Sn-substituted perovskite CaTiO3 (1 Sn on Ti sites per 8 formula units) (stress-free, space group P1, pseudocubic axes a ≤ b ≤ c) was studied in PBEsol on r2SCAN+rVV10 geometries (remark: this method missed its lab check), where its electronic dielectric constant along a equals 5.88, its electronic dielectric constant ε∞ along b equals 5.89 and its ε∞ along c equals 5.85.

Within PBEsol on r2SCAN+rVV10 geometries, rutile TiO2 with 2 Sc_Ti and 1 V_O per 8-f.u. cell (lowest arrangement found, (110) film clamped to the lattice of IrO2, space group Imm2, the ideal rutile cell's axes a ≤ b) (remark: this method missed its lab check; for one orientation of the dopants) is found to have an electronic dielectric constant along a of 5.74, an electronic dielectric constant ε∞ along b of 5.74 and an ε∞ along c of 6.31.

Ruddlesden-Popper Sr2TiO4 with 2 Zr for Ti in 4 formula units (lowest arrangement found, stress-free, space group P21/c, the ideal Ruddlesden-Popper cell's axes a ≤ b) was studied in LDA (remark: the same calculation in PBEsol on the r2SCAN+rVV10 structure missed its lab check), where its electronic dielectric constant along a equals 4.62, its electronic dielectric constant ε∞ along b equals 4.62 and its ε∞ along c equals 4.53.

Within LDA, perovskite BaTiO3 ((001) film clamped to the lattice of SrVO3, space group P4mm, pseudocubic axes a ≤ b) (remark: the same calculation in PBEsol on the r2SCAN+rVV10 structure missed its lab check) is found to have an electronic dielectric constant along a of 6.15, an electronic dielectric constant ε∞ along b of 6.15 and an ε∞ along c of 5.15.

Within LDA, perovskite SrTiO3 with 3 Sn for Ti in 8 formula units (one quasi-random cell, stress-free, space group P1, pseudocubic axes a ≤ b ≤ c) (remark: the same calculation in PBEsol on the r2SCAN+rVV10 structure missed its lab check) is found to have an electronic dielectric constant along a of 5.36, an electronic dielectric constant ε∞ along b of 5.36 and an ε∞ along c of 5.25.

Within PBEsol on r2SCAN+rVV10 geometries, SrSnO3 crystallized in a perovskite lattice ((001) film at +2% biaxial strain, space group Pnma, pseudocubic axes a ≤ b) (remark: this method missed its lab check) is found to have an electronic dielectric constant along a of 4.59, an electronic dielectric constant ε∞ along b of 4.59 and an ε∞ along c of 4.50.

Within PBEsol, NaCl-type MgO with 4 Be substituted for Mg per 16 formula units (one quasi-random cell, (111) film at +2% biaxial strain, space group P1, pseudocubic axes a ≤ b ≤ c) (remark: the same calculation in PBEsol on the r2SCAN+rVV10 structure missed its lab check; for one orientation of the dopants) is found to have an electronic dielectric constant along a of 3.20, an electronic dielectric constant ε∞ along b of 3.21 and an ε∞ along c of 3.20.

Within PBEsol on r2SCAN+rVV10 geometries, a rutile cell of 16 TiO2 formula units with substitution of 1 Al for Ti and 1 F for O (lowest arrangement found, stress-free, space group Cm, the ideal rutile cell's axes a ≤ b) (remark: this method missed its lab check) is found to have an electronic dielectric constant along a of 6.79, an electronic dielectric constant ε∞ along b of 6.79 and an ε∞ along c of 8.18.

Within PBEsol, TiO2 (anatase, 12 f.u.) with 1 of the Ti sites occupied by Sr and 1 of the O sites vacant (lowest arrangement found, stress-free, space group P1, the ideal anatase cell's axes a ≤ b) (remark: the same calculation in PBEsol on the r2SCAN+rVV10 structure missed its lab check; the anatase cell is partly reconstructed) is found to have an electronic dielectric constant along a of 5.88, an electronic dielectric constant ε∞ along b of 6.19 and an ε∞ along c of 5.60.

CaHfO3 crystallized in a perovskite lattice ((110) film at -2% biaxial strain, space group Pnma, pseudocubic axes a ≤ b) was studied in LDA (remark: the same calculation in PBEsol on the r2SCAN+rVV10 structure missed its lab check), where its electronic dielectric constant along a equals 4.52, its electronic dielectric constant ε∞ along b equals 4.52 and its ε∞ along c equals 4.40.

Within LDA, Hf-substituted perovskite SrTiO3 (7 Hf on Ti sites per 8 formula units) (one quasi-random cell, stress-free, space group P-1, pseudocubic axes a ≤ b ≤ c) (remark: the same calculation in PBEsol on the r2SCAN+rVV10 structure missed its lab check) is found to have an electronic dielectric constant along a of 4.64, an electronic dielectric constant ε∞ along b of 4.66 and an ε∞ along c of 4.67.

rutile TiO2 with 1 Ba for Ti and 1 O vacancy in 16 formula units (lowest arrangement found, stress-free, space group P1, the ideal rutile cell's axes a ≤ b) was studied in PBEsol on r2SCAN+rVV10 geometries (remark: this method missed its lab check; the rutile cell is partly reconstructed; the rutile cell can't hold a distortion that may lower it), where its electronic dielectric constant along a equals 6.29, its electronic dielectric constant ε∞ along b equals 6.42 and its ε∞ along c equals 7.22.

Within PBEsol, MgO with the sodium chloride structure ((111) film at 0% biaxial strain, space group Fm-3m, pseudocubic axes a ≤ b ≤ c) (remark: the same calculation in PBEsol on the r2SCAN+rVV10 structure missed its lab check) is found to have an electronic dielectric constant along a of 3.17, an electronic dielectric constant ε∞ along b of 3.17 and an ε∞ along c of 3.17.

Within PBEsol, perovskite NdLuO3 (stress-free, space group Pnma, pseudocubic axes a ≤ b ≤ c) (remark: the same calculation in PBEsol on the r2SCAN+rVV10 structure missed its lab check) is found to have an electronic dielectric constant along a of 4.66, an electronic dielectric constant ε∞ along b of 4.66 and an ε∞ along c of 4.37.

Within PBEsol on r2SCAN+rVV10 geometries, TiO2:Ta (anatase, 4 Ta in place of Ti plus 1 vacant Ti site per 16 f.u.) (lowest arrangement found, stress-free, space group P-4m2, the ideal anatase cell's axes a ≤ b) (remark: this method missed its lab check) is found to have an electronic dielectric constant along a of 6.32, an electronic dielectric constant ε∞ along b of 6.32 and an ε∞ along c of 5.78.

Within LDA, Si-doped rutile TiO2 (4 Si replacing Ti in 8 formula units) (one quasi-random cell, stress-free, space group Cm, the ideal rutile cell's axes a ≤ b) (remark: the same calculation in PBEsol on the r2SCAN+rVV10 structure missed its lab check) is found to have an electronic dielectric constant along a of 5.29, an electronic dielectric constant ε∞ along b of 5.29 and an ε∞ along c of 6.17.

Within LDA, rutile TiO2 with 3 substitutional Sc_Ti and 1 interstitial Sc in 16 formula units (lowest arrangement found, stress-free, space group P1, the ideal rutile cell's axes a ≤ b) (remark: the same calculation in PBEsol on the r2SCAN+rVV10 structure missed its lab check; the rutile cell can't hold a distortion that may lower it) is found to have an electronic dielectric constant along a of 6.04, an electronic dielectric constant ε∞ along b of 5.95 and an ε∞ along c of 7.08.

TiO2 (anatase, 12 f.u.) with 2 of the Ti sites occupied by Er and 1 of the O sites vacant (lowest arrangement found, stress-free, space group P1, the ideal anatase cell's axes a ≤ b) was studied in LDA (remark: the same calculation in PBEsol on the r2SCAN+rVV10 structure missed its lab check), where its electronic dielectric constant along a equals 5.94, its electronic dielectric constant ε∞ along b equals 5.46 and its ε∞ along c equals 5.42.

Within LDA, anatase-type TiO2 ((001) film at +1% biaxial strain, space group I41/amd, the ideal anatase cell's axes a ≤ b) (remark: the same calculation in PBEsol on the r2SCAN+rVV10 structure missed its lab check) is found to have an electronic dielectric constant along a of 6.92, an electronic dielectric constant ε∞ along b of 6.92 and an ε∞ along c of 6.35.

Within LDA, TiO2 in its rutile form ((101) film strained 25% of the way to the lattice of IrO2, space group P21/c, the ideal rutile cell's axes) (remark: the same calculation in PBEsol on the r2SCAN+rVV10 structure missed its lab check) is found to have an electronic dielectric constant along a of 7.49, an electronic dielectric constant ε∞ along b of 7.42 and an ε∞ along c of 8.86.

Within LDA, anatase TiO2 with 4 interstitial H and 1 Ti vacancy in 8 formula units (lowest arrangement found, stress-free, space group P1, the ideal anatase cell's axes a ≤ b) (remark: the same calculation in PBEsol on the r2SCAN+rVV10 structure missed its lab check) is found to have an electronic dielectric constant along a of 6.46, an electronic dielectric constant ε∞ along b of 6.02 and an ε∞ along c of 5.33.

a rutile TiO2/GeO2 (001) superlattice (1 and 1 cation planes in turn, stress-free, space group Cmmm, the ideal rutile cell's axes a ≤ b) was studied in PBEsol (remark: the same calculation in PBEsol on the r2SCAN+rVV10 structure missed its lab check), where its electronic dielectric constant along a equals 5.53, its electronic dielectric constant ε∞ along b equals 5.53 and its ε∞ along c equals 6.78.

NaCl-type MgO with 1 Sr substituted for Mg per 16 formula units (stress-free, space group Im-3m, pseudocubic axes a ≤ b ≤ c) was studied in PBEsol (remark: the same calculation in PBEsol on the r2SCAN+rVV10 structure missed its lab check), where its electronic dielectric constant along a equals 3.30, its electronic dielectric constant ε∞ along b equals 3.30 and its ε∞ along c equals 3.30.

Within LDA, anatase TiO2 with 1 Be for Ti and 1 W for Ti in 8 formula units (lowest arrangement found, stress-free, space group P1, the ideal anatase cell's axes a ≤ b) (remark: the same calculation in PBEsol on the r2SCAN+rVV10 structure missed its lab check) is found to have an electronic dielectric constant along a of 6.23, an electronic dielectric constant ε∞ along b of 6.36 and an ε∞ along c of 5.83.

KNbO3 crystallized in a perovskite lattice ((001) film at -2% biaxial strain, space group P4mm, pseudocubic axes a ≤ b) was studied in PBEsol (remark: the same calculation in PBEsol on the r2SCAN+rVV10 structure missed its lab check), where its electronic dielectric constant along a equals 5.93, its electronic dielectric constant ε∞ along b equals 5.93 and its ε∞ along c equals 4.75.

Within PBEsol, PbTiO3 crystallized in a perovskite lattice ((001) film at +3% biaxial strain, space group Pmc21, pseudocubic axes a ≤ b) (remark: the same calculation in PBEsol on the r2SCAN+rVV10 structure missed its lab check; functionals give different space groups) is found to have an electronic dielectric constant along a of 6.87, an electronic dielectric constant ε∞ along b of 6.87 and an ε∞ along c of 7.32.

SrTiO3 crystallized in a perovskite lattice ((110) film clamped to the lattice of SrRuO3, space group Cc, pseudocubic axes a ≤ b) was studied in PBEsol (remark: the same calculation in PBEsol on the r2SCAN+rVV10 structure missed its lab check), where its electronic dielectric constant along a equals 6.12, its electronic dielectric constant ε∞ along b equals 6.12 and its ε∞ along c equals 6.07.

rock-salt BaO (stress-free, space group Fm-3m, pseudocubic axes a ≤ b ≤ c) was studied in LDA (remark: the same calculation in PBEsol on the r2SCAN+rVV10 structure missed its lab check), where its electronic dielectric constant along a equals 4.29, its electronic dielectric constant ε∞ along b equals 4.29 and its ε∞ along c equals 4.29.

rutile TiO2 with 2 Al_Ti and 1 V_O per 16-f.u. cell (lowest arrangement found, (101) film strained 50% of the way to the lattice of MoO2, space group P1, the ideal rutile cell's axes) was studied in LDA (remark: the same calculation in PBEsol on the r2SCAN+rVV10 structure missed its lab check; the rutile cell can't hold a distortion that may lower it; for one orientation of the dopants), where its electronic dielectric constant along a equals 6.01, its electronic dielectric constant ε∞ along b equals 6.16 and its ε∞ along c equals 7.61.

Within PBEsol on r2SCAN+rVV10 geometries, Hf-substituted perovskite SrTiO3 (1 Hf on Ti sites per 4 formula units) ((001) film at +3% biaxial strain, space group P2, pseudocubic axes a ≤ b) (remark: this method missed its lab check; for one orientation of the dopants) is found to have an electronic dielectric constant along a of 5.20, an electronic dielectric constant ε∞ along b of 5.20 and an ε∞ along c of 5.51.

Within PBEsol, Ba2HfO4 in the Ruddlesden-Popper structure ((001) film at 0% biaxial strain, space group I4/mmm, the ideal Ruddlesden-Popper cell's axes a ≤ b) (remark: the same calculation in PBEsol on the r2SCAN+rVV10 structure missed its lab check) is found to have an electronic dielectric constant along a of 4.40, an electronic dielectric constant ε∞ along b of 4.40 and an ε∞ along c of 4.54.

anatase TiO2 with 1 Be for Ti and 2 Ta for Ti in 8 formula units (lowest arrangement found, stress-free, space group P1, the ideal anatase cell's axes a ≤ b) was studied in LDA (remark: the same calculation in PBEsol on the r2SCAN+rVV10 structure missed its lab check), where its electronic dielectric constant along a equals 5.99, its electronic dielectric constant ε∞ along b equals 6.11 and its ε∞ along c equals 5.54.